Simulation summary

formula; symmetry; functional; result
NaCaScCl6; P-31c; r²SCAN+rVV10; "elastic constant (C11) 48.0 GPa; elastic constant (C12) 23.9 GPa; elastic constant (C13) 15.6 GPa; elastic constant (C33) 30.7 GPa; elastic constant (C44) 12.2 GPa; elastic constant (C15) 1.5 GPa"
Ca₂InLa; P4/mmm; r²SCAN; "elastic constant (C11) 57.1 GPa; elastic constant (C12) 31.4 GPa; elastic constant (C13) 12.7 GPa; elastic constant (C33) 58.1 GPa; elastic constant (C44) 25.2 GPa; elastic constant (C66) 37.3 GPa"